At the DFT-r2SCAN level, CuFe<sub>2</sub>Y<sub>5</sub> (space group I4/mcm) shows an average volume of yttrium atoms by Bader partitioning of 20.3 Å³, an average volume of iron atoms by Bader partitioning of 28.8 Å³ and an average volume of copper atoms by Bader partitioning of 36.7 Å³.

At the DFT-r2SCAN level, Rh<sub>3</sub>NbTa<sub>2</sub> (space group P4/mmm) shows an average volume of tantalum atoms by Bader partitioning of 13.7 Å³, an average volume of niobium atoms by Bader partitioning of 13.8 Å³ and an average volume of rhodium atoms by Bader partitioning of 17.5 Å³.

At the r2SCAN+rVV10 level, Pb<sub>3</sub>RaBr<sub>8</sub> (space group Pm-3m) shows an average volume of radium atoms by Bader partitioning of 30.5 Å³, an average volume of lead atoms by Bader partitioning of 25.5 Å³ and an average volume of bromine atoms by Bader partitioning of 36.5 Å³.

According to r2SCAN+rVV10, Ca2Sn2S5 (space group Cmc21) has an average volume of calcium atoms by Bader partitioning of 14.0 Å³, an average volume of tin atoms by Bader partitioning of 22.2 Å³ and an average volume of sulfur atoms by Bader partitioning of 30.8 Å³.

At the DFT-r2SCAN level, Ti<sub>8</sub>Zn<sub>2</sub>CaO<sub>19</sub> (space group P1) shows an average volume of calcium atoms by Bader partitioning of 12.2 Å³, an average volume of zinc atoms by Bader partitioning of 9.5 Å³, an average volume of titanium atoms by Bader partitioning of 6.9 Å³ and an average volume of oxygen atoms by Bader partitioning of 12.6 Å³.

At the r2SCAN+U level, W<sub>3</sub>NbNa<sub>2</sub>K<sub>2</sub>O<sub>12</sub> (space group Pmm2) shows an average volume of potassium atoms by Bader partitioning of 15.2 Å³, an average volume of sodium atoms by Bader partitioning of 8.7 Å³, an average volume of niobium atoms by Bader partitioning of 8.9 Å³, an average volume of tungsten atoms by Bader partitioning of 9.5 Å³ and an average volume of oxygen atoms by Bader partitioning of 13.2 Å³.

According to DFT-r2SCAN, CaY2Se3 (space group P-3m1) has an average volume of calcium atoms by Bader partitioning of 13.7 Å³, an average volume of yttrium atoms by Bader partitioning of 16.3 Å³ and an average volume of selenium atoms by Bader partitioning of 33.7 Å³.

At the DFT-r2SCAN level, B20 GaPd shows an average volume of palladium atoms by Bader partitioning of 17.0 Å³ and an average volume of gallium atoms by Bader partitioning of 12.5 Å³.

According to r2SCAN+rVV10, Fr2PoBr2Cl4 (space group I4/mmm) has an average volume of francium atoms by Bader partitioning of 41.7 Å³, an average volume of polonium atoms by Bader partitioning of 18.9 Å³, an average volume of bromine atoms by Bader partitioning of 37.8 Å³ and an average volume of chlorine atoms by Bader partitioning of 33.0 Å³.

At the DFT-r2SCAN level, BaF (space group R-3m) shows an average volume of barium atoms by Bader partitioning of 42.6 Å³ and an average volume of fluorine atoms by Bader partitioning of 17.5 Å³.

At the DFT-r2SCAN level, ZnNi<sub>2</sub>Cr (space group P4/mmm) shows an average volume of chromium atoms by Bader partitioning of 10.5 Å³, an average volume of nickel atoms by Bader partitioning of 12.4 Å³ and an average volume of zinc atoms by Bader partitioning of 11.2 Å³.

According to r2SCAN+rVV10, BaTe3 (space group Pmma) has an average volume of barium atoms by Bader partitioning of 28.8 Å³ and an average volume of tellurium atoms by Bader partitioning of 39.3 Å³.

According to DFT-r2SCAN, OsNa<sub>3</sub>O<sub>5</sub> (space group P3<sub>1</sub>21) has an average volume of sodium atoms by Bader partitioning of 8.4 Å³, an average volume of osmium atoms by Bader partitioning of 11.3 Å³ and an average volume of oxygen atoms by Bader partitioning of 16.1 Å³.

According to DFT-r2SCAN, PtPu (space group Cmcm) has an average volume of plutonium atoms by Bader partitioning of 20.9 Å³ and an average volume of platinum atoms by Bader partitioning of 25.4 Å³.

According to r2SCAN+rVV10, C<sub>12</sub>H<sub>14</sub>CuN<sub>4</sub>O<sub>5</sub> (space group C2) has an average volume of copper atoms by Bader partitioning of 10.4 Å³, an average volume of carbon atoms by Bader partitioning of 9.4 Å³, an average volume of oxygen atoms by Bader partitioning of 15.9 Å³, an average volume of nitrogen atoms by Bader partitioning of 14.5 Å³ and an average volume of hydrogen atoms by Bader partitioning of 4.6 Å³.

According to DFT-r2SCAN, SnAgPtPd (space group F-43m) has an average volume of palladium atoms by Bader partitioning of 16.6 Å³, an average volume of platinum atoms by Bader partitioning of 19.7 Å³, an average volume of silver atoms by Bader partitioning of 15.1 Å³ and an average volume of tin atoms by Bader partitioning of 15.9 Å³.

According to r2SCAN+rVV10, ZrPu<sub>2</sub>K<sub>3</sub>Se<sub>6</sub> (space group C2/m) has an average volume of potassium atoms by Bader partitioning of 21.2 Å³, an average volume of plutonium atoms by Bader partitioning of 22.1 Å³, an average volume of zirconium atoms by Bader partitioning of 14.6 Å³ and an average volume of selenium atoms by Bader partitioning of 36.7 Å³.

At the r2SCAN+U+rVV10 level, MnCo<sub>5</sub>MgO<sub>12</sub> (space group P1) shows an average volume of magnesium atoms by Bader partitioning of 4.8 Å³, an average volume of cobalt atoms by Bader partitioning of 6.9 Å³, an average volume of manganese atoms by Bader partitioning of 6.7 Å³ and an average volume of oxygen atoms by Bader partitioning of 11.8 Å³.

At the DFT-r2SCAN level, Rb4NaCd3F12 (space group Im-3m) shows an average volume of rubidium atoms by Bader partitioning of 25.4 Å³, an average volume of sodium atoms by Bader partitioning of 7.8 Å³, an average volume of cadmium atoms by Bader partitioning of 13.1 Å³ and an average volume of fluorine atoms by Bader partitioning of 15.7 Å³.

According to DFT-r2SCAN, Zr3Ga (space group Pm-3n) has an average volume of zirconium atoms by Bader partitioning of 19.3 Å³ and an average volume of gallium atoms by Bader partitioning of 25.2 Å³.

At the DFT-r2SCAN level, MnCeON (space group Pmc2<sub>1</sub>) shows an average volume of cerium atoms by Bader partitioning of 18.7 Å³, an average volume of manganese atoms by Bader partitioning of 12.0 Å³, an average volume of oxygen atoms by Bader partitioning of 13.6 Å³ and an average volume of nitrogen atoms by Bader partitioning of 13.8 Å³.

At the DFT-r2SCAN level, epsilon1-Cu<sub>3</sub>Ge (space group Pmmn) shows an average volume of copper atoms by Bader partitioning of 11.5 Å³ and an average volume of germanium atoms by Bader partitioning of 14.9 Å³.

At the r2SCAN+U level, Mo<sub>2</sub>TaO<sub>8</sub> (space group Cm) shows an average volume of tantalum atoms by Bader partitioning of 9.4 Å³, an average volume of molybdenum atoms by Bader partitioning of 11.1 Å³ and an average volume of oxygen atoms by Bader partitioning of 17.3 Å³.

According to DFT-r2SCAN, LuMoO4Cl (space group P-1) has an average volume of lutetium atoms by Bader partitioning of 12.1 Å³, an average volume of molybdenum atoms by Bader partitioning of 10.8 Å³, an average volume of oxygen atoms by Bader partitioning of 15.8 Å³ and an average volume of chlorine atoms by Bader partitioning of 29.8 Å³.

At the DFT-r2SCAN level, Ru<sub>3</sub>Ta<sub>2</sub> (space group I4/mmm) shows an average volume of tantalum atoms by Bader partitioning of 12.7 Å³ and an average volume of ruthenium atoms by Bader partitioning of 17.6 Å³.

At the r2SCAN+U level, Ba2CeNpO6 (space group Fm-3m) shows an average volume of barium atoms by Bader partitioning of 25.6 Å³, an average volume of cerium atoms by Bader partitioning of 15.1 Å³, an average volume of neptunium atoms by Bader partitioning of 15.8 Å³ and an average volume of oxygen atoms by Bader partitioning of 15.6 Å³.

According to DFT-r2SCAN, Sc<sub>4</sub>LaSe<sub>6</sub> (space group Cmcm) has an average volume of lanthanum atoms by Bader partitioning of 21.4 Å³, an average volume of scandium atoms by Bader partitioning of 11.4 Å³ and an average volume of selenium atoms by Bader partitioning of 30.5 Å³.

According to DFT-r2SCAN, CaZr4N5 (space group Immm) has an average volume of calcium atoms by Bader partitioning of 10.5 Å³, an average volume of zirconium atoms by Bader partitioning of 11.6 Å³ and an average volume of nitrogen atoms by Bader partitioning of 13.4 Å³.

According to r2SCAN+rVV10, PuAgCsSe<sub>3</sub> (space group Cmcm) has an average volume of cesium atoms by Bader partitioning of 37.0 Å³, an average volume of silver atoms by Bader partitioning of 20.6 Å³, an average volume of plutonium atoms by Bader partitioning of 20.0 Å³ and an average volume of selenium atoms by Bader partitioning of 33.9 Å³.

At the DFT-r2SCAN level, Pt<sub>2</sub>HfMg (space group Fm-3m) shows an average volume of magnesium atoms by Bader partitioning of 5.3 Å³, an average volume of hafnium atoms by Bader partitioning of 12.5 Å³ and an average volume of platinum atoms by Bader partitioning of 25.1 Å³.

At the DFT-r2SCAN level, Cu<sub>2</sub>Hf (space group P6/mmm) shows an average volume of hafnium atoms by Bader partitioning of 14.2 Å³ and an average volume of copper atoms by Bader partitioning of 15.1 Å³.

At the DFT-r2SCAN level, CuRuZrSc (space group P4mm) shows an average volume of scandium atoms by Bader partitioning of 10.9 Å³, an average volume of zirconium atoms by Bader partitioning of 14.0 Å³, an average volume of ruthenium atoms by Bader partitioning of 23.3 Å³ and an average volume of copper atoms by Bader partitioning of 20.1 Å³.